| crystal | case | theory | Wiberg bond order (WBO) of the tin–oxygen bond to the leaving group | intrinsic atomic orbital partial charge on the central tin atom [e] | q_IAO(leaving O) [e] |
|---|---|---|---|---|---|
| the second transition state in the aqueous cleavage of the Sn-O bond of Sn(CH3)2(OH)-OSn(OH)2CH3 (a cluster model of a tin-oxo resist) by HF | 3 further explicit waters, etchant at 1 mol/L, a path on which the metal first binds the new group; at this point: 2 H transfers | ωB97M-V/SMD//B3LYP-D4 | 0.55 | 1.76 | -0.92 |
| first TS of the aqueous Sn(OH)3-OSn(OH)3 + H3PO4 reaction (Sn-O bond breaking, cluster model of SnO2) | 2 further explicit waters, etchant at 1 mol/L, a path on which the metal first binds the new group; at this point: Sn-O forms and H transfer | ωB97M-V/SMD//B3LYP-D4 | 0.47 | 2.01 | -0.84 |